DFT results

formula & symmetry & theory & result \\
\hline
Ag2MgGeTe4 & I-4 & r2SCAN+rVV10 & ρ_calc 5.44 g/cm3; energy above the convex hull of competing phases 26 meV/atom; E_coh per atom 3.07 eV per atom \\
NaSn2Cl5 & I4/mcm, #140 & r2SCAN+rVV10 & ρ_calc 3.57 g/cm3; energy above the convex hull of competing phases 51 meV/atom; E_coh per atom 3.23 eV per atom \\
SbTe3 & P-3m1 & optB86b-vdW & ρ_calc 6.33 g/cm3 \\
YInTeO6 & P321, #150 & r2SCAN & ρ_calc 6.04 g/cm3; energy above the convex hull of competing phases -14 meV/atom; E_coh per atom 5.07 eV per atom \\
Ca2ThSn2As4 & P-3m1 & r2SCAN+rVV10 & ρ_calc 5.92 g/cm3; energy above the convex hull of competing phases -1 meV/atom; E_coh per atom 4.39 eV per atom; DOS at EF 0.13 per eV per atom \\
α-SrUO4 & - & r2SCAN+rVV10 & ρ_calc 7.94 g/cm3; E_coh per atom 6.72 eV per atom \\
BaOs2Sb2 & I4/mmm, #139 & r2SCAN+rVV10 & ρ_calc 10.43 g/cm3; energy above the convex hull of competing phases 418 meV/atom; E_coh per atom 5.13 eV per atom; DOS at EF 0.34 per eV per atom \\
LaBiO2Se & I4mm, #107 & r2SCAN & ρ_calc 7.79 g/cm3; energy above the convex hull of competing phases 6 meV/atom; E_coh per atom 5.11 eV per atom \\